Ta3HfC4 in Pm-3m, P atom occupying a C lattice site (next to 2 Hf and 4 Ta), 1 in every 16 substituted by DFT-r2SCAN -> mean density of states in a window of roughly ±0.4 eV centred on EF 0.300 states/eV per atom
WMo2 in P-3m1 by LAK -> mean density of states in a window of roughly ±0.4 eV centred on EF 0.502 states/eV per atom
Sn2CdMgSe4 in Cmmm, Cl atom occupying a Se lattice site (next to 1 Cd, 1 Mg and 4 Sn), 6.25% Cl-doped by DFT-PBE -> mean density of states in a window of roughly ±0.4 eV centred on EF 0.125 states/eV per atom
Fe3O4 (iron(II,III) oxide) in I41/amd, Ga atom occupying a Fe lattice site (4-fold site), 1 in every 12 substituted by DFT-PBE (remark: not the ground state; doubtful) -> mean density of states in a window of roughly ±0.4 eV centred on EF 0.819 states/eV per atom, spin polarization near the Fermi level -39.38 %, net magnetic moment of the simulation cell (spin only) 50.37 Bohr magnetons
V2TaTiO8 in P2/m by DFT-PBE -> mean density of states in a window of roughly ±0.4 eV centred on EF 0.475 states/eV per atom, spin polarization near the Fermi level 93.46 %, maximum local spin moment 1.177 Bohr magnetons
β-titanium trichloride by PBE+D3(BJ) (remark: doubtful) -> mean density of states in a window of roughly ±0.4 eV centred on EF 0.481 states/eV per atom
TiNbO4 in I-4m2 by MS2 (remark: doubtful) -> mean density of states in a window of roughly ±0.4 eV centred on EF 0.344 states/eV per atom, spin polarization near the Fermi level 65.72 %
AgInSe2 (silver indium selenide) in P4/nmm by DFT-PBEsol -> mean density of states in a window of roughly ±0.4 eV centred on EF 0.301 states/eV per atom
C15b SnCu4Mg, neutral Mg-on-Sn antisite, 24-atom supercell by WC -> mean density of states in a window of roughly ±0.4 eV centred on EF 0.330 states/eV per atom
L12-ordered Au3Ag, Li atom occupying an Ag lattice site, 1 in every 8 substituted by DFT (LDA) -> mean density of states in a window of roughly ±0.4 eV centred on EF 0.280 states/eV per atom
β-AgMgSb in P4/nmm, Bi substituting for Sb, 1 in 8 by revPBE -> mean density of states in a window of roughly ±0.4 eV centred on EF 0.303 states/eV per atom
Pd4Se3S5 in R3, I atom occupying a S lattice site (site 3 of 3), 20% I-doped by DFT-r2SCAN -> mean density of states in a window of roughly ±0.4 eV centred on EF 0.586 states/eV per atom
Ru2SrBaO6 in Imm2, neutral Ru vacancy, 30-atom supercell by DFT-r2SCAN -> mean density of states in a window of roughly ±0.4 eV centred on EF 0.217 states/eV per atom, spin polarization near the Fermi level -19.86 %, net magnetic moment of the simulation cell (spin only) 11.97 Bohr magnetons, maximum local spin moment 1.340 Bohr magnetons
Pd4Te5Se3 in R3 by DFT (LDA) -> mean density of states in a window of roughly ±0.4 eV centred on EF 0.526 states/eV per atom, PdTe2–PdSe2 mixing energy (Pa-3 endmembers as reference) 6.337 meV per atom
Cu3Au-type PbPd3 by DFT-PBEsol (remark: doubtful) -> mean density of states in a window of roughly ±0.4 eV centred on EF 0.247 states/eV per atom
PdCo2 in P-3m1, Zn atom occupying a Co lattice site, 12.5% Zn-doped by DFT-PBE -> mean density of states in a window of roughly ±0.4 eV centred on EF 1.155 states/eV per atom, spin polarization near the Fermi level -66.64 %, net magnetic moment of the simulation cell (spin only) 12.92 Bohr magnetons, maximum local spin moment 1.783 Bohr magnetons